DFT results

Calculations on a freestanding (110)-oriented rutile TiO2 (P42/mnm) film 6 cation layers thick (p(2×1), clean surfaces, 1 substitutional Ta at Ti sites with 1 N at O sites per 38 Å² cell, dopants in the surface cation layer) with r2SCAN+rVV10 (remark: not checked against measurements) yield a solution energy (taking up monoclinic TaON and giving off rutile TiO2) of 0.286 eV per Ta and a ΔE_vac(doped) − ΔE_vac(undoped) with ΔE_vac taken as dopant-side face minus far face of -0.28 eV.